[r²SCAN] WMoOsB (Cmc21), (001) surface: γ_surf = 3.29 J/m²